Computed values

crystal & symmetry & system & theory & remark & result \\
\hline
CsKPdH4 & I-4m2, #119 & substitutional Sr impurity at the Cs site, 1 in 4 & MS1 & doubtful: it includes the strain energy of another functional's geometry & substitutional energy -0.50 eV \\
Co3Al4 (11-20) surface & R3m, #160 & 4.1 Å film & HISS & - & calculated VBM–CBM gap 0.00 eV \\
MgPtAgGa & F-43m & (110) surface, 6.7 Å film & HISS & doubtful: it includes the strain energy of another functional's geometry & surface energy 0.96 J/m² \\
Ti3Si5C8 & Pm, #6 & substitutional Ge impurity at the C site (site 3 of 8), 1 in 16 & vdW-DF & doubtful: it includes the strain energy of another functional's geometry & substitutional energy 3.70 eV \\